Calculated properties

Formula & System & Method & Forming H–Cl bond length [Å] & Mayer bond order (MBO) of the H–Cl bond being formed \\
\hline
gas-phase transition state [WCl5···Si(OH)(NH2)3]‡ leading to W(OSi(NH2)3)Cl4 + HCl & doublet path; second reactant: a molecular model of a silanol on nitride; surface modeled: silicon nitride & ωB97X-D3(BJ) & 1.48 & 0.61 \\